DFT results

According to transition-state theory on r²SCAN+rVV10, the reaction OH* + BuSH → SBu* + H2O (BuSH = butanethiol) on β-Si3N4(0001) surface terminated with 6.0 OH nm⁻² and 6.0 NH nm⁻² (1.50 nm² supercell, gas pressure 10 Pa) (remark: not checked against measurements; the slab has a lower form) has an EA (Arrhenius) for volatile product desorption at 250 °C of 0.40 eV, a log10(ν_des / s⁻¹) of the gaseous product at 250 °C of 16.1 and a log10 of the desorption rate constant of the gaseous product in s⁻¹ at 250 °C of 12.2.